Relaxed structures from a DFT study of interstitial Cu at the P core of the perfect 60° dislocation in InP (F-43m)

They can include metastable forms and reference structures, such as a clean host or a free molecule. Learned potentials proposed many of the starting structures, and made any amorphous part.

The defect in the dipole's cell (CuIn288P288, charge +2), relaxed in r2SCAN:
577
Lattice="19.6787 -20.5315 -0.9592 23.5939 20.5315 0.4259 0 0 16.707" pbc="T T T"
P 23.934 -3.847 -0.065
In 19.063 -2.972 -0.075
In 26.347 -2.99 -0.056
P 16.716 -3.878 0.031
P 11.488 -0.739 0.021
P 21.714 -7.255 0.12
P 29.091 -7.19 0.138
In 24.121 -6.408 0.089
P 31.575 -3.568 0.094
P 21.51 -17.532 0.212
In 23.963 -16.652 0.203
P 24.135 -14.088 0.224
In 26.579 -13.252 0.23
P 26.643 -10.668 0.192
In 21.78 -9.816 0.199
In 29.078 -9.802 0.218
In 16.913 -6.422 0.201
In 31.518 -6.224 0.194
In 16.806 -16.682 0.27
P 16.952 -14.128 0.338
In 19.345 -13.24 0.262
P 19.381 -10.683 0.259
In 14.628 -9.859 0.395
P 14.558 -7.327 0.401
In 12.083 -3.209 0.393
In 34.2 -2.892 0.411
P 12.247 -10.714 0.535
In 9.82 -6.642 0.638
P 42.131 -0.465 0.586
In 37.467 0.436 0.619
P 34.996 -0.414 0.697
P 7.404 -7.34 0.764
P 9.793 -4.146 0.789
P 38.001 2.956 0.771
In 5.334 -2.943 0.922
In 33.451 4.064 0.943
In 35.86 7.3 0.891
P 33.443 6.57 1.004
P 5.968 -0.444 1.131
In 1.305 0.469 1.108
P 31.094 3.178 1.068
In 31.014 10.673 1.106
In 8.445 0.403 1.155
P 9.2 2.885 1.203
In 28.662 7.345 1.176
P 28.617 9.87 1.208
In 11.791 3.618 1.301
P 11.772 6.255 1.266
P 26.312 6.42 1.305
In 14.189 7.216 1.325
P 14.207 9.828 1.26
P 21.486 9.814 1.343
In 16.645 10.674 1.327
In 23.883 10.691 1.307
P 23.946 13.248 1.345
P 16.724 13.257 1.329
In 26.337 14.147 1.295
In 26.451 3.875 1.359
P 19.119 6.394 1.385
In 21.524 7.253 1.371
In 19.17 14.093 1.368
P 19.398 16.656 1.437
P 26.528 16.698 1.393
In 21.853 17.546 1.439
P 14.952 -0.533 1.496
P 16.868 2.962 1.45
P 24.109 2.958 1.471
In 19.277 3.833 1.476
In 17.306 0.417 1.621
P 22.163 -0.463 1.723
P 29.318 -0.422 1.716
In 24.53 0.426 1.713
P 20.284 -3.848 2.035
In 22.67 -2.989 1.999
In 31.424 0.851 2.019
P 27.679 -3.804 2.069
In 15.514 -3.003 2.097
In 30.121 -2.895 2.12
P 25.375 -7.243 2.19
In 20.494 -6.401 2.202
In 27.799 -6.381 2.209
Cu 11.332 -0.49 2.2
In 20.35 -16.657 2.306
P 20.523 -14.1 2.346
In 22.938 -13.229 2.313
P 22.992 -10.665 2.289
P 30.278 -10.722 2.321
In 25.414 -9.817 2.273
P 18.113 -7.274 2.291
P 32.73 -7.161 2.306
P 17.934 -17.571 2.351
In 15.808 -13.239 2.436
In 18.193 -9.823 2.352
P 15.812 -10.7 2.473
In 13.37 -6.499 2.505
In 35.201 -6.388 2.455
P 13.234 -3.97 2.502
P 35.389 -3.809 2.507
In 11.051 -9.916 2.639
In 37.904 -2.993 2.569
P 11.018 -7.404 2.71
P 38.559 -0.485 2.701
In 41.008 0.432 2.68
In 34.048 0.684 2.826
In 6.269 -6.465 2.87
In 8.739 -3.242 2.908
In 36.95 3.921 2.871
P 6.339 -3.927 2.997
P 34.559 3.164 3.01
P 37.015 6.448 2.965
In 32.261 7.371 3.108
P 2.433 -0.426 3.196
In 4.89 0.478 3.238
In 29.92 4.043 3.168
P 32.22 9.885 3.179
P 9.365 -0.762 3.311
P 5.469 2.999 3.252
In 7.974 3.809 3.277
P 8.101 6.388 3.284
P 29.871 6.552 3.252
In 10.565 7.194 3.338
In 13.005 10.748 3.333
In 27.44 10.715 3.309
P 13.154 2.871 3.418
P 15.457 6.385 3.43
In 25.115 7.276 3.398
P 17.864 9.817 3.421
P 25.064 9.826 3.39
In 20.284 10.669 3.432
P 27.468 13.254 3.373
In 22.777 14.113 3.442
In 13.669 0.331 3.504
P 27.648 3.009 3.454
In 15.58 3.81 3.509
In 22.902 3.84 3.548
P 22.735 6.394 3.463
In 17.883 7.244 3.464
P 20.362 13.234 3.454
P 23.005 16.671 3.521
In 25.422 17.59 3.497
P 20.52 2.967 3.584
P 18.547 -0.455 3.762
P 25.759 -0.472 3.836
In 20.926 0.427 3.779
In 28.078 0.497 3.767
P 23.934 -3.847 4.113
In 19.062 -2.972 4.103
In 26.348 -2.99 4.121
P 16.714 -3.876 4.205
P 21.714 -7.254 4.297
P 29.091 -7.189 4.315
In 24.121 -6.408 4.266
P 31.575 -3.568 4.271
P 21.511 -17.532 4.389
In 16.806 -16.682 4.447
In 23.965 -16.651 4.385
P 24.135 -14.087 4.402
In 26.58 -13.251 4.409
In 19.345 -13.24 4.44
P 19.381 -10.683 4.437
P 26.643 -10.667 4.369
In 21.781 -9.816 4.376
In 29.078 -9.8 4.396
In 16.913 -6.421 4.378
In 31.518 -6.224 4.371
P 11.395 -0.635 4.428
P 16.952 -14.128 4.515
In 14.628 -9.856 4.572
P 14.558 -7.323 4.581
In 12.057 -3.117 4.604
In 34.2 -2.892 4.587
P 12.247 -10.713 4.712
In 9.825 -6.631 4.818
P 42.131 -0.465 4.763
In 37.467 0.436 4.796
P 7.408 -7.335 4.941
P 34.996 -0.414 4.874
P 38.001 2.956 4.948
P 9.796 -4.136 4.977
In 5.352 -2.934 5.113
In 33.451 4.065 5.119
In 35.86 7.301 5.067
P 31.094 3.179 5.245
P 33.443 6.571 5.181
P 6.036 -0.44 5.32
In 1.304 0.469 5.287
In 31.016 10.677 5.284
In 8.537 0.453 5.407
P 9.213 2.933 5.377
P 11.775 6.268 5.441
In 28.662 7.347 5.354
P 14.209 9.832 5.437
P 28.619 9.872 5.385
In 11.805 3.635 5.483
In 26.451 3.876 5.537
P 26.313 6.42 5.483
In 14.193 7.221 5.504
In 21.523 7.252 5.549
P 21.486 9.813 5.52
In 16.646 10.677 5.504
In 23.883 10.691 5.485
P 23.949 13.25 5.523
P 16.725 13.259 5.506
In 19.171 14.094 5.545
In 26.341 14.15 5.475
P 16.863 2.963 5.629
P 24.109 2.958 5.649
P 19.118 6.392 5.562
P 19.398 16.657 5.614
P 26.542 16.702 5.573
In 21.854 17.546 5.617
P 14.918 -0.541 5.679
In 19.274 3.83 5.654
In 17.278 0.418 5.805
P 22.162 -0.463 5.901
P 29.318 -0.421 5.893
In 24.53 0.426 5.89
P 20.282 -3.848 6.212
P 27.68 -3.804 6.246
In 22.669 -2.989 6.176
In 31.424 0.852 6.194
In 15.501 -3.017 6.272
In 30.121 -2.895 6.297
P 25.376 -7.243 6.367
In 20.494 -6.401 6.379
In 27.799 -6.381 6.386
P 17.934 -17.572 6.527
In 20.35 -16.657 6.482
P 20.523 -14.1 6.523
In 22.939 -13.229 6.491
P 22.993 -10.664 6.466
P 30.278 -10.719 6.498
In 18.193 -9.822 6.528
In 25.415 -9.816 6.451
P 18.112 -7.272 6.468
P 32.73 -7.159 6.483
In 15.808 -13.238 6.612
P 15.812 -10.699 6.649
In 35.202 -6.387 6.632
In 13.364 -6.49 6.679
P 13.217 -3.964 6.679
P 35.389 -3.808 6.683
In 37.904 -2.993 6.746
In 11.051 -9.915 6.817
P 11.016 -7.405 6.889
P 38.559 -0.485 6.877
In 41.008 0.432 6.857
In 6.281 -6.448 7.048
In 34.047 0.684 7.003
In 36.95 3.921 7.048
In 8.766 -3.177 7.096
P 37.015 6.448 7.141
P 6.37 -3.911 7.18
P 34.559 3.164 7.186
In 29.92 4.043 7.346
In 32.261 7.372 7.285
P 2.441 -0.427 7.368
In 4.903 0.469 7.407
P 5.474 2.996 7.429
P 29.871 6.552 7.429
P 32.22 9.885 7.356
P 9.517 -0.736 7.472
In 7.978 3.815 7.469
P 8.102 6.393 7.463
In 10.567 7.197 7.518
In 13.005 10.75 7.511
In 27.444 10.721 7.486
P 13.143 2.856 7.588
P 27.648 3.009 7.631
P 15.454 6.377 7.607
P 22.736 6.394 7.64
In 17.879 7.24 7.642
In 25.115 7.278 7.574
P 17.863 9.814 7.598
P 25.067 9.829 7.567
In 20.283 10.668 7.609
P 20.362 13.233 7.63
P 27.479 13.261 7.55
In 22.777 14.113 7.619
In 13.568 0.287 7.656
In 15.564 3.796 7.688
In 22.901 3.84 7.725
P 23.007 16.67 7.697
In 25.425 17.59 7.672
P 20.518 2.967 7.762
P 18.538 -0.454 7.937
In 28.078 0.497 7.943
P 25.76 -0.472 8.012
In 20.918 0.426 7.953
P 23.934 -3.847 8.289
In 19.055 -2.972 8.278
In 26.347 -2.99 8.298
In 24.122 -6.408 8.443
P 16.708 -3.876 8.383
P 31.575 -3.568 8.448
P 26.643 -10.667 8.547
P 21.715 -7.254 8.473
P 29.091 -7.189 8.492
In 31.518 -6.224 8.548
P 21.512 -17.532 8.565
In 16.806 -16.683 8.623
In 23.967 -16.653 8.559
P 24.136 -14.088 8.579
In 26.58 -13.251 8.588
In 19.345 -13.24 8.616
P 19.382 -10.682 8.613
In 21.781 -9.815 8.552
In 29.079 -9.8 8.574
In 16.911 -6.419 8.555
P 11.418 -0.634 8.589
P 16.953 -14.129 8.69
In 14.627 -9.853 8.746
P 14.555 -7.321 8.753
In 12.061 -3.087 8.789
In 34.2 -2.891 8.764
P 12.247 -10.713 8.889
P 42.134 -0.465 8.939
In 9.824 -6.62 8.994
P 34.995 -0.414 9.05
In 37.465 0.436 8.971
P 7.41 -7.333 9.119
P 38.001 2.956 9.124
P 9.803 -4.129 9.154
In 35.86 7.302 9.244
In 5.35 -2.933 9.287
In 33.451 4.065 9.296
P 31.095 3.178 9.422
P 33.443 6.571 9.358
P 6.035 -0.447 9.495
In 8.558 0.396 9.53
In 1.31 0.468 9.459
In 28.662 7.348 9.53
In 31.016 10.68 9.46
P 9.211 2.903 9.553
In 11.791 3.623 9.649
P 11.773 6.262 9.617
P 14.208 9.829 9.613
P 28.62 9.874 9.562
In 26.451 3.876 9.713
P 19.117 6.392 9.739
P 26.313 6.421 9.659
In 14.19 7.217 9.679
In 21.522 7.252 9.725
P 21.486 9.813 9.697
In 16.645 10.675 9.681
In 23.883 10.691 9.661
P 23.95 13.249 9.7
P 16.725 13.258 9.682
In 19.17 14.094 9.721
In 26.342 14.149 9.651
P 26.542 16.7 9.749
P 14.922 -0.544 9.841
P 16.86 2.961 9.805
P 24.109 2.958 9.826
In 19.27 3.829 9.831
P 19.399 16.657 9.79
In 21.854 17.546 9.792
In 17.271 0.414 9.986
P 22.161 -0.463 10.075
P 29.319 -0.421 10.069
In 24.528 0.426 10.065
P 20.281 -3.848 10.385
P 27.68 -3.804 10.423
In 22.667 -2.989 10.351
In 31.424 0.851 10.373
P 25.376 -7.243 10.544
In 15.502 -3.001 10.453
In 30.121 -2.895 10.474
P 22.992 -10.664 10.642
In 25.414 -9.817 10.628
P 18.112 -7.273 10.643
In 20.493 -6.4 10.554
In 27.799 -6.381 10.563
P 17.933 -17.571 10.703
In 20.35 -16.657 10.657
P 20.523 -14.099 10.699
In 22.939 -13.229 10.666
P 30.278 -10.723 10.675
In 18.194 -9.823 10.704
P 32.729 -7.161 10.66
In 15.809 -13.241 10.787
P 15.814 -10.703 10.82
In 35.201 -6.388 10.808
In 13.364 -6.489 10.853
P 13.223 -3.966 10.852
P 35.388 -3.809 10.86
In 37.904 -2.993 10.921
In 11.05 -9.913 10.993
In 41.007 0.432 11.03
P 11.015 -7.403 11.064
P 38.558 -0.485 11.053
In 6.281 -6.446 11.225
In 34.048 0.684 11.18
In 36.95 3.92 11.225
In 8.769 -3.175 11.269
P 37.015 6.447 11.317
P 6.371 -3.91 11.355
P 34.559 3.164 11.363
P 2.439 -0.427 11.544
In 29.921 4.043 11.522
In 32.261 7.372 11.461
P 32.22 9.885 11.533
P 9.524 -0.736 11.642
In 4.903 0.468 11.575
P 5.474 2.994 11.605
In 7.981 3.803 11.636
P 8.103 6.384 11.639
P 29.871 6.552 11.605
In 10.567 7.192 11.692
P 25.067 9.829 11.743
In 13.004 10.748 11.687
In 27.444 10.722 11.662
P 27.479 13.261 11.727
In 13.555 0.274 11.804
P 13.139 2.848 11.755
P 27.648 3.009 11.807
P 15.453 6.374 11.783
P 22.736 6.395 11.816
In 17.877 7.238 11.818
In 25.115 7.279 11.751
P 17.862 9.812 11.774
In 20.282 10.667 11.786
P 20.362 13.233 11.807
In 22.777 14.112 11.795
In 25.423 17.59 11.846
P 20.518 2.967 11.937
In 15.559 3.791 11.861
In 22.9 3.841 11.902
P 23.005 16.67 11.873
P 18.547 -0.456 12.11
In 20.923 0.427 12.13
In 28.078 0.497 12.119
P 25.76 -0.472 12.187
P 23.933 -3.847 12.465
In 19.058 -2.973 12.454
In 26.347 -2.99 12.474
P 21.713 -7.254 12.65
In 24.121 -6.407 12.619
P 16.712 -3.877 12.558
P 31.575 -3.568 12.625
P 21.511 -17.532 12.741
In 23.966 -16.651 12.731
P 26.643 -10.67 12.724
In 21.78 -9.816 12.729
P 29.091 -7.19 12.669
In 16.913 -6.419 12.731
In 31.518 -6.225 12.724
In 16.806 -16.682 12.8
P 24.135 -14.087 12.755
In 26.581 -13.255 12.762
In 19.345 -13.24 12.793
P 19.381 -10.683 12.789
In 29.079 -9.803 12.75
P 11.417 -0.638 12.774
P 16.952 -14.128 12.867
In 14.63 -9.865 12.919
P 14.562 -7.335 12.918
In 34.2 -2.892 12.941
In 12.063 -3.091 12.955
P 12.247 -10.715 13.064
P 42.128 -0.465 13.113
In 37.467 0.436 13.149
In 9.824 -6.623 13.17
P 34.996 -0.414 13.227
P 7.41 -7.335 13.295
P 9.805 -4.131 13.329
P 38.001 2.956 13.301
In 35.859 7.299 13.42
In 5.345 -2.934 13.457
In 33.451 4.064 13.472
P 33.443 6.569 13.534
In 1.299 0.47 13.629
P 31.094 3.178 13.598
In 31.016 10.679 13.636
P 6.026 -0.448 13.67
In 8.547 0.393 13.681
P 9.207 2.897 13.73
In 28.663 7.348 13.707
P 28.619 9.873 13.738
In 11.788 3.614 13.813
P 11.773 6.255 13.794
P 26.313 6.421 13.835
P 14.208 9.828 13.79
In 23.883 10.691 13.837
In 26.34 14.148 13.826
In 26.451 3.877 13.889
P 19.117 6.391 13.915
In 14.188 7.215 13.853
In 21.521 7.252 13.902
P 21.485 9.813 13.873
In 16.644 10.674 13.856
P 23.948 13.248 13.876
P 16.724 13.257 13.859
In 19.169 14.093 13.897
P 26.538 16.699 13.924
P 14.928 -0.55 14.012
P 16.86 2.958 13.98
P 24.11 2.958 14.002
In 19.27 3.828 14.007
P 19.396 16.656 13.966
In 21.851 17.546 13.967
P 22.167 -0.463 14.25
P 29.318 -0.422 14.246
In 17.277 0.41 14.154
In 24.532 0.426 14.241
In 22.669 -2.989 14.528
In 31.424 0.85 14.548
P 20.283 -3.849 14.563
P 27.679 -3.804 14.599
In 15.517 -3.003 14.632
P 25.375 -7.243 14.72
In 20.493 -6.401 14.731
In 27.798 -6.382 14.739
In 30.121 -2.895 14.651
In 20.35 -16.658 14.834
In 22.938 -13.229 14.843
P 22.992 -10.665 14.819
In 25.414 -9.817 14.803
P 18.112 -7.273 14.82
P 32.729 -7.162 14.836
P 17.933 -17.571 14.88
P 20.522 -14.1 14.876
P 30.278 -10.726 14.852
In 18.193 -9.823 14.881
In 15.808 -13.239 14.966
P 15.812 -10.7 15.001
In 13.373 -6.525 15.019
In 35.201 -6.388 14.985
P 13.246 -4.004 14.994
P 35.388 -3.81 15.037
In 37.904 -2.993 15.099
In 11.049 -9.921 15.168
P 11.015 -7.411 15.238
P 38.56 -0.486 15.231
In 41.009 0.432 15.21
In 6.279 -6.451 15.399
In 8.76 -3.188 15.436
In 34.047 0.683 15.357
In 36.95 3.92 15.402
P 6.363 -3.912 15.528
P 34.559 3.164 15.54
P 37.015 6.447 15.495
In 32.26 7.369 15.638
P 2.421 -0.427 15.717
In 4.873 0.477 15.732
In 29.92 4.042 15.699
P 32.218 9.881 15.709
P 9.467 -0.728 15.829
P 5.469 2.996 15.78
In 7.98 3.8 15.81
P 8.102 6.381 15.817
P 29.87 6.55 15.782
In 27.444 10.721 15.838
P 13.145 2.873 15.94
In 10.566 7.188 15.867
In 25.116 7.279 15.927
P 25.067 9.829 15.919
In 13.004 10.747 15.863
P 27.477 13.26 15.903
In 13.673 0.344 16.006
P 27.647 3.008 15.984
In 15.576 3.805 16.04
P 15.455 6.382 15.959
P 22.737 6.396 15.992
In 17.881 7.242 15.994
P 17.862 9.815 15.951
In 20.282 10.668 15.962
P 20.36 13.233 15.983
In 22.775 14.112 15.971
P 23 16.67 16.049
In 25.416 17.588 16.019
P 20.521 2.968 16.113
In 22.902 3.842 16.078
P 18.557 -0.456 16.28
In 20.931 0.428 16.304
In 28.078 0.497 16.297
P 25.759 -0.472 16.365
